Compound; Case; Theory; Remark; Result
gas-phase reaction Li(EtCp) → Li + EtCp; -; a collision-limit estimate on r2SCAN-D4//PBE0-D3(BJ); not checked against measurements; "log10 of an upper bound on the high-pressure rate constant in s⁻¹ (200 °C) -18.5; log10 of an upper bound on the high-pressure rate constant in s⁻¹ (300 °C) -12.3; log10 of an upper bound on the high-pressure rate constant in s⁻¹ (400 °C) -7.9"
α-cristobalite SiO2(101) slab with 4.9 single Si–OH groups per square nanometer of surface; "reaction O-Si(OEt)3* + H → O-Si(OEt)2(OCHMe)* + H2 (hydrogen abstraction by a radical; following O-H* + Si(OEt)4 → O-Si(OEt)3* + EtOH; the grafted Si is bonded to one O of the surface), cell area 1.63 nm²"; r2SCAN+rVV10; -; "highest occupied level of the slab (before the step, relative to vacuum) -7.14 eV; lowest unoccupied level of the slab (before the step, relative to vacuum) -1.09 eV; change in the cell's outward dipole (at the transition state, from the surface before the step) -0.24 e Å"